the Σ5 (001) twist grain boundary in bcc Nb; r2SCAN; shortest Nb–Nb interatomic distance 2.55 angstrom
Ru atom dissolved interstitially in amorphous Al2SiO5, charge state 0, averaged over the lowest-energy site in each cell; PBEsol on r2SCAN geometries (remark: not checked against measurements; a learned potential made the glass); heat of solution relative to bulk Ru 4.03 eV; solution energy with a gas-phase Ru atom as reference -3.74 eV